HSE06-D3(BJ)//r2SCAN+rVV10 gives the reaction O-H* + TaCl5 → O-TaCl4* + HCl at a full inhibitor layer of (dimethylamino)trimethylsilane (bound by SiMe3(NMe2) + H* → SiC3H9* + C2H7N; 2.8 per nm²), less one molecule per cell, on amorphous SiO$_{2}$ with 4.1 OH/nm² (surface cell area 1.45 nm²) (remark: not checked against measurements; one patch of a glass that a learned potential made; the slab has a lower form) a transition-state energy relative to the separated reactants of -0.05 eV, an activation barrier from the adsorbed state of 0.89 eV, an increase in TS energy caused by the inhibitor, relative to the uninhibited surface, each at its best site of 0.40 eV, a reaction energy from the separated reactants to the adsorbed products of -0.58 eV and a reaction energy from the separated reactants to the separated products of -0.21 eV.

r2SCAN+rVV10 gives the reaction Ru(cymene)(chd) → C16H21Ru* + H* (by C-H scission; Ru(cymene)(chd) = (1,3-cyclohexadiene)(p-cymene)ruthenium) at a full inhibitor layer of acetylacetone (enol) (bound by Hacac → C5H7O2* + ½ H2; 2.5 per nm²) on bare Ru(0001) (1.57 nm² cell) (remark: not checked against measurements; the inhibitors move aside, over an unknown barrier) a transition-state energy relative to the separated reactants of 1.04 eV, an activation barrier from the adsorbed state of 2.09 eV and an increase in TS energy caused by the inhibitor, relative to the uninhibited surface, each at its best site of 3.41 eV.

HSE06-D3(BJ)//r2SCAN+rVV10 predicts that the reaction N-H* + HfCl4 → N-HfCl3* + HCl at a full inhibitor layer of acetic acid (bound by AcOH + NH2* → C2H3O2* + NH3; 4.3 per nm²), less one molecule per cell, on amorphous Si3N4 with 4.3 NH2 and 4.3 NH per nm² (1.16 nm² cell) (remark: not checked against measurements; its edge-sharing tetrahedra may be unusually reactive; one patch of a glass that a learned potential made; the slab has a lower form) has a transition-state energy relative to the separated reactants of -0.63 eV, an activation barrier from the adsorbed state of 1.59 eV, an increase in TS energy caused by the inhibitor, relative to the uninhibited surface, each at its best site of 0.87 eV, a reaction energy from the separated reactants to the adsorbed products of -0.82 eV and a reaction energy from the separated reactants to the separated products of -0.74 eV.